Computed values

Crystal & Case & Method & Remark & Result \\
\hline
silicon (100) surface in the 2×1 reconstruction with one fluorine atom at each end of every dimer & etch step (*Si)2SnF2 + HF(g) → (*Si)SnF3 + *SiH (HF breaking the Sn-Si back bond; once the site has reacted with 1 F2; Sn in place of the reacting Si atom), periodic slab with a lateral area of 1.18 nm² & transition-state theory on rev-vdW-DF2//r2SCAN+rVV10 & r2SCAN+rVV10 missed its lab check on barriers & common logarithm of the rate in s⁻¹ per empty site for crossing the barrier from the gas at 1 Torr and 25 °C -15.0; common logarithm of the rate in s⁻¹ per empty site for crossing the barrier from the gas at 1 Torr and 250 °C -7.3; common logarithm of the rate in s⁻¹ per empty site for crossing the barrier from the gas at 1 Torr and 600 °C -3.1; log₁₀[k(25 °C)/s⁻¹] for reaction from the adsorbed complex -11.1; log₁₀[k(250 °C)/s⁻¹] for reaction from the adsorbed complex -1.0; log₁₀[k(600 °C)/s⁻¹] for reaction from the adsorbed complex 4.3 \\
methyl-capped low-cristobalite SiO$_{2}$(101) with 2.4 trimethylsiloxyl groups and 2.4 OH per nm² & etch step (*O)Si(CH3)3 + H2O(g) → (*O)Si(CH3)2(OH) + CH4(g) (H2O replacing CH3), lateral cell area of 1.63 nm² & transition-state theory on r2SCAN+rVV10 & this method missed its lab check on barriers & log10 of the pseudo-first-order rate constant in s⁻¹ per free site, from the gas at 1 Torr and 250 °C -12.4; log10 of the pseudo-first-order rate constant in s⁻¹ per free site, from the gas at 1 Torr and 600 °C -6.6; log10 of the rate coefficient in s⁻¹ for crossing the activation barrier from the adsorbed state, 25 °C -24.7; log10 of the rate coefficient in s⁻¹ for crossing the activation barrier from the adsorbed state, 250 °C -8.7; log10 of the rate coefficient in s⁻¹ for crossing the activation barrier from the adsorbed state, 600 °C -0.2 \\
H-covered Si(001)-2×1 & reaction BCl3(g) + H* → BCl2* + HCl(g) (exchange with a surface group; the two bonds swap partners) at a surface Ge atom next to Ge, 2.36 nm² cell & transition-state theory on rev-vdW-DF2//r2SCAN+rVV10 & not checked against measurements & lg(r/s⁻¹) per free surface site, gas → TS, 1 Torr, 400 °C -5.8; lg(r/s⁻¹) per free surface site, gas → TS, 1 Torr, 600 °C -3.8; lg(r/s⁻¹) per free surface site, gas → TS, 1 Torr, 800 °C -2.6; lg(r/s⁻¹) per free surface site, gas → TS, 1 Torr, 1000 °C -1.7; lg(k/s⁻¹), adsorbed state → TS, at 400 °C 3.1; lg(k/s⁻¹), adsorbed state → TS, at 600 °C 5.2 \\